Computed values

CoPtRu₂Al₄ [P4mm]
functional: PBEsol+DMFT
largest paramagnetic-state d-shell local moment at long times: 0.213 μB
largest instantaneous d-electron local moment: 1.365 μB
ratio of the quasiparticle effective mass to the band mass: 1.266